DFT results

According to the RPA on formation and cohesion (on r2SCAN's orbitals), CaGe3 in #139 has an atomisation energy per atom within the random phase approximation (RPA) of 3.47 eV atom⁻¹ and a RPA formation energy of -0.18 eV atom⁻¹.